According to GGA-PBEsol, a neutral vacancy on the yttrium sublattice (V_{Y}) in YWN3 (space group R3c, #161) (40 atoms per supercell) (remark: doubtful: the moment doesn't fit the electron count, so bands are partly filled on this k-mesh) has a net spin magnetization integrated over the cell of 1.515 μB and a largest atomic spin magnetic moment of 0.098 μB.
According to GGA-PBEsol, an arsenic dopant on a selenium site (As_{Se}) (site 3 of 4) in MgZn2SSe2 (space group Cm, #8) (1 of 8 replaced) (remark: doubtful: it relaxed to a cell whose proportions differ from the given one's by over 8%) has a net spin magnetization integrated over the cell of 0.556 μB and a largest atomic spin magnetic moment of 0.148 μB.
According to TASK, a selenium dopant on a nitrogen site (Se_{N}) in pyrite-type SiN2 (1 of 16 replaced) has a net spin magnetization integrated over the cell of 1 μB and a largest atomic spin magnetic moment of 0.226 μB.
At the r²SCAN level, a magnesium dopant on an aluminum site (Mg_{Al}) (site 1 of 2) in In2Al3N5 (space group C2, #5) (1 of 9 replaced) shows a net spin magnetization integrated over the cell of 1 μB and a largest atomic spin magnetic moment of 0.169 μB.
At the HSE level, a copper dopant on a cadmium site (Cu_{Cd}) (site 1 of 2) in Cd2Zn2Se3Te (space group R3m, #160) (1 of 8 replaced) (remark: doubtful) shows a net spin magnetization integrated over the cell of 0.000 μB and a largest atomic spin magnetic moment of 0.133 μB.
According to r²SCAN, a silicon dopant on a nitrogen site (Si_{N}) in CaMg2N2 (calcium magnesium nitride) (space group P-3m1, #164) (1 of 12 replaced) has a net spin magnetization integrated over the cell of 1.001 μB and a largest atomic spin magnetic moment of 0.201 μB.
According to r²SCAN, a chlorine dopant on a sulfur site (Cl_{S}) in Ag3VSSe3 (space group R3m, #160) (1 of 4 replaced) has a net spin magnetization integrated over the cell of 1 μB and a largest atomic spin magnetic moment of 1.279 μB.
According to GAM, a chlorine dopant on a sulfur site (Cl_{S}) in Na2HSI (space group P2_1/m, #11) (1 of 8 replaced) (remark: doubtful: the cell isn't fully relaxed) has a net spin magnetization integrated over the cell of 1.001 μB and a largest atomic spin magnetic moment of 0.277 μB.
At the GGA-PBEsol level, a magnesium dopant on a gallium site (Mg_{Ga}) in InGaZnO4 (IGZO) (space group R3m, #160) (1 of 4 replaced) (remark: doubtful: the moment doesn't fit the electron count, so bands are partly filled on this k-mesh) shows a net spin magnetization integrated over the cell of 0.752 μB and a largest atomic spin magnetic moment of 0.090 μB.
According to r2SCAN+rVV10, a silver dopant on a titanium site (Ag_{Ti}) (site 2 of 2) in La4Ti3O12 (space group R-3, #148) (1 of 6 replaced) has a net spin magnetization integrated over the cell of 1 μB and a largest atomic spin magnetic moment of 0.568 μB.
According to rVV10, Mg substituting for Si in CuSiO3 (space group Pmma) (1 in 8) (remark: not the ground state) has a net spin magnetization integrated over the cell of 6 μB and a largest atomic spin magnetic moment of 0.624 μB.
According to r²SCAN, an arsenic dopant on a selenium site (As_{Se}) (next to 1 Mn and 3 Sb) in MnSb4Se7 (space group C2/m, #12) (1 of 21 replaced) (remark: not the ground state) has a net spin magnetization integrated over the cell of 14 μB and a largest atomic spin magnetic moment of 4.310 μB.